First-principles data

DFT (PBE) gives ordered In0.2Ga0.4Al0.4As0.2P0.8 (Cm) a ΔH_mix relative to InGa2Al2As5 (Cm) and InGa2Al2P5 (Cm) of 4.547 meV/atom and a hole eff. mass (directional harmonic avg.) of 0.230 m0.